DFT results

Ag (Fm-3m, No. 225), self-supporting film (orientation (111), thickness 1.19 nm), 5-atomic-layer slab, ordered N adsorption on the top side at a coverage of 6.9 × 10¹⁴ atoms/cm² | r2SCAN (remark: magnetic here, unlike the bulk, perhaps spuriously; the adsorbed layer is unstable against desorbing as molecules) | height of N above the film's highest atom 1.02 Å | shortest distance from adsorbed N to Ag 2.03 Å